Computed values

Calculations on I substituting for Te (site 1 of 3) in WMoSTe3 (space group Cm) (1 in 12) with PET-OMat-S (machine-learned potential) (remark: doubtful: it includes the strain energy of another functional's geometry) yield a substitution energy of 0.69 eV.
With r2SCAN+SOC, we obtain for Ge on the P site (GeP) (next to 4 Ga) in orthorhombic Ga₃InP₄ (space group Amm2) (1 in 16) (remark: doubtful: it includes the strain energy of another functional's geometry) a substitution energy of 1.55 eV.
Calculations on Ta substituting for Mn in MnGa4 (space group R-3m) (1 in 6) with r2SCAN meta-GGA (remark: doubtful: it includes the strain energy of another functional's geometry) yield a substitution energy of 0.61 eV.
Calculations on Na on the Rb site (NaRb) in tetragonal AuRbC₂ (space group P4/mmm) (1 in 8) with DFT (PBEsol) yield a substitution energy of 0.57 eV.
Calculations on Zr on the Yb site (ZrYb) (20-fold site) in monoclinic Al₂CuYb (space group C2/m) (1 in 9) with N12 (remark: doubtful: it includes the strain energy of another functional's geometry) yield a substitution energy of 0.59 eV.
With r2SCAN+D3(BJ), we obtain for I on the Se site (ISe) (site 2 of 4) in 4Hc-TaSe₂ (1 in 24) a substitution energy of 0.18 eV.
Calculations on Fe on the Al site (FeAl) in hexagonal AlWNb₂C₂ (space group P6₃mc) (1 in 8) with r2SCAN+rVV10 (remark: doubtful) yield a substitution energy of 0.95 eV.
With DFT (PBEsol), we obtain for Er on the Y site (ErY) (next to 1 Sn, 6 Y and 7 Zn) in rhombohedral SnZn₃Y₄ (space group R3̄m) (1 in 16) a substitution energy of -0.06 eV.
With DFT (PBEsol), we obtain for Sb on the Pd site (SbPd) in cubic InPd (space group Pm3̄m) (1 in 16) a substitution energy of 2.65 eV.
With HSE06 hybrid DFT, we obtain for Bi substituting for In in In (space group I4/mmm) (1 in 32) a substitution energy of 0.13 eV.
Calculations on Sb on the Te site (SbTe) (4-fold site) in triclinic NiCa₂Te₄O₁₀Cl₂ (space group P1̄) (1 in 8) with HSE06 hybrid DFT yield a substitution energy of 0.69 eV.
With MS-B86bl, we obtain for Y on the Sb site (YSb) in α-Sb₂Te₃ (1 in 14) (remark: doubtful: it includes the strain energy of another functional's geometry) a substitution energy of -3.23 eV.
Calculations on Sb substituting for Cd (next to 3 S and 1 Te) in Cd2Zn4S3Te3 (space group P3m1) (1 in 8) with r2SCAN+rVV10 yield a substitution energy of 2.72 eV.
With PET-OMat-S (machine-learned potential), we obtain for Se substituting for Sb in In4GaP3Sb2 (space group F222) (1 in 6) a substitution energy of -0.93 eV.
With MACE-MPA-0 (machine-learned potential), we obtain for Ag substituting for Ni (6-fold site) in HfNiAl (space group P-62m) (1 in 9) a substitution energy of 1.82 eV.
Calculations on Mg substituting for In (site 1 of 2) in In2GaAlAs4 (space group P3m1) (1 in 8) with PET-OMAD-S (machine-learned potential) yield a substitution energy of -0.15 eV.
With r2SCAN+rVV10, we obtain for Ca on the Sn site (CaSn) in stannite-type SnZnCu₂S₄ (1 in 4) a substitution energy of -1.67 eV.
With r2SCAN+D3(BJ), we obtain for Li on the Zn site (LiZn) in anti-bixbyite Zn₃N₂ (1 in 24) a substitution energy of -0.45 eV.
With r2SCAN meta-GGA, we obtain for Ir on the Pt site (IrPt) in L12 AgPt₃ (1 in 24) a substitution energy of 0.74 eV.
With r2SCAN+rVV10, we obtain for Pb on the Ru site (PbRu) in CsCl-type AlRu (1 in 16) a substitution energy of 2.15 eV.
Calculations on Ir on the Co site (IrCo) in cubic Laves phase Co₂Ti (1 in 16) with r2SCAN+rVV10 yield a substitution energy of -0.73 eV.
Calculations on Nb on the Ta site (Nb_Ta) in tetragonal Mo₆VTa (space group P4/mmm) (1 in 4) with DFT (PBEsol) yield a substitution energy of 0.13 eV.
With r2SCAN meta-GGA, we obtain for Fe on the Co site (FeCo) in tetragonal AlCuCoTa (space group P4mm) (1 in 8) a substitution energy of 0.54 eV.
Calculations on Ni substituting for Sn in Cu3Sn (space group P63/mmc) (1 in 6) with PET-OMat-S (machine-learned potential) yield a substitution energy of 0.46 eV.
Calculations on Cl on the N site (ClN) (site 4 of 4) in tetragonal Ta₃Ti₅N₄ (space group P4mm) (1 in 16) with SOGGA (remark: doubtful: it includes the strain energy of another functional's geometry) yield a substitution energy of 4.62 eV.
Calculations on Fe on the Si site (FeSi) in orthorhombic HgCu₂SiS₂Se₂ (space group Fmm2) (1 in 4) with r2SCAN meta-GGA yield a substitution energy of 0.77 eV.
With DFT (PBEsol), we obtain for Fe on the Mn site (FeMn) in tetragonal Ni₄MnY₂P₃ (space group P4̄m2) (1 in 4) a substitution energy of -0.15 eV.
With HSE06 hybrid DFT, we obtain for Mo on the Ti site (MoTi) in hexagonal Nb₃Ti₂Ge₃ (space group P6₃/mcm) (1 in 8) (remark: doubtful: the cells may differ in a second way, such as a distortion that only some of them made, so their differences needn't come from the stated change) a substitution energy of 0.53 eV.
Calculations on P substituting for O in PtCoO2 (space group R-3m) (1 in 14) with N12 (remark: doubtful: it includes the strain energy of another functional's geometry) yield a substitution energy of 2.92 eV.
With HSE06 hybrid DFT, we obtain for Cl substituting for N in Y2NO (space group R-3m) (1 in 7) a substitution energy of 3.06 eV.
Calculations on Cd on the Zn site (CdZn) in tetragonal SnIn₂ZnAs₄ (space group I4̄2m) (1 in 4) with r2SCAN meta-GGA yield a substitution energy of 0.26 eV.
Calculations on P substituting for N (site 2 of 2) in Hf4InN3 (space group P63/mmc) (1 in 18) with r2SCAN+D3(BJ)-ATM yield a substitution energy of 2.70 eV.